DFT results

Al(111)/CaMg2Sb2(0001) Schottky contact / r²SCAN+rVV10 with HSE06 band edges (remark: this method failed a lab check: a barrier's change between two metals on one substrate) / electron barrier 0.848 eV / hole barrier 0.326 eV